Simulation summary

Compound & Space group & Case & Theory & Remark & Result \\
\hline
4H-SiC & - & O$_{i}$–F$_{C}$ pair, 4H, C(k) site, q = 0, S = 1/2, approx. Cs symmetry & DD-PBE0 on HSE06 geometries & probably depends on the cell's size & net spin on all the C atoms 0.20 electrons; net spin on all the F atoms 0.02 electrons; net spin on all the O atoms 0.02 electrons; net spin on all the Si atoms 0.76 electrons \\
low quartz (SiO$_2$) & - & C$_{O}$–C$_{O}$ pair, q = -1, S = 1/2, approximately C1 symmetry & DD-PBE0 on HSE06 geometries & - & net spin on all the C atoms 0.77 electrons; net spin on all the O atoms 0.10 electrons; net spin on all the Si atoms 0.13 electrons \\
β-Ga$_2$O$_3$ & - & H$_{i}$–C$_{O}$ pair, net charge 0, electron spin 1/2, host O site with 3 bonds to Ga averaging 1.91 Å, symmetry close to Cs & DD-PBE0 on HSE06 geometries & this charge is never the stable one & net spin on all the C atoms 0.62 electrons; net spin on all the Ga atoms 0.11 electrons; net spin on all the H atoms 0.05 electrons; net spin on all the O atoms 0.21 electrons \\
HfZrO4 & Pc & C on O's site, polar orthorhombic phase, Hf and Zr in alternate (001) planes, charge +1, spin 1/2, on the O site with 2 Hf and 2 Zr at a mean 2.19 Å, about C1 symmetry & PBEsol on HSE06 geometries & this charge is never the stable one & net spin on all the C atoms 0.58 electrons; net spin on all the Hf atoms 0.11 electrons; net spin on all the O atoms 0.29 electrons; net spin on all the Zr atoms 0.02 electrons \\
C & Fd-3m, #227 & Cu$_{C}$, 0 charge state, S = 3/2, nearly tetrahedral (Td) symmetry & DFT-HSE06 & - & net spin on all the C atoms 2.29 electrons; net spin on all the Cu atoms 0.71 electrons \\